DFT results

PBE predicts that PtPdGeSi [Pm] has a formation energy of -0.50 eV/atom.

PET-OMat-S (machine-learned potential) gives TiSiC$_2$ [P3m1] a formation energy of -0.15 eV/atom.

MACE-MPA-0 (machine-learned potential) gives Ga$_4$P$_2$AsSb [R3m] a formation energy of -0.30 eV/atom.

PBE+D3 gives Sb$_2$STe$_2$ [R3m] (remark: doubtful: it includes the strain energy of another functional's geometry) a formation energy of -0.16 eV/atom.

PBE predicts that W$_2$MoO$_9$ [P$\bar{3}$m1] (remark: doubtful: it includes the strain energy of another functional's geometry) has a formation energy of -2.02 eV/atom.

rev-vdW-DF2 predicts that Nb$_2$TaC$_3$ [Immm] (remark: doubtful: it includes the strain energy of another functional's geometry) has a formation energy of -0.68 eV/atom.

PBEsol+D3(BJ) predicts that ordered AlAs$_{0.75}$P$_{0.25}$ [P$\bar{4}$3m] has a formation energy of -0.40 eV/atom.

r2SCAN predicts that a sheet of BN [Fmm2] (1 layer) (remark: doubtful: it includes the strain energy of another functional's geometry) has a formation energy of -1.40 eV/atom.

PBE predicts that Ta2O5 [Pmmn] (remark: doubtful: it includes the strain energy of another functional's geometry) has a formation energy of -2.85 eV/atom. Experiment gives Ta2O5 (phase not stated) a formation enthalpy of -2090.9 kJ/mol (298 K).

PBEsol predicts that Zr$_3$HfZn$_4$O$_{12}$ [R3] has a formation energy of -2.66 eV/atom.

optB88-vdW predicts that LaRu3SiGe [P63/mmc] (remark: doubtful: it includes the strain energy of another functional's geometry) has a formation energy of -0.39 eV/atom.

LDA gives an atomically thin sheet of PtSnS$_4$ [P2/m] (1 layer) (remark: doubtful: it includes the strain energy of another functional's geometry) a formation energy of -0.49 eV/atom.

PBE+D3(BJ) gives ordered Mg$_{0.5}$Hg$_{0.5}$I$_2$ [P2$_1$/m] a formation energy of -0.95 eV/atom.

vdW-DF2 gives Mo$_3$TaS$_8$ [Imm2] a formation energy of -1.07 eV/atom.

PET-OMat-S (machine-learned potential) predicts that YSc3In2N6 [C2/m] has a formation energy of -1.13 eV/atom.

LDA predicts that an atomically thin sheet of NiClI [R3m] (1 layer) has a formation energy of -0.50 eV/atom.